crystal; functional; remark; energy change on adsorbing an isolated atom on the surface (negative if bound) [eV]
lone B ad-atom on Cu(111); r2SCAN+rVV10; not checked against measurements; -4.257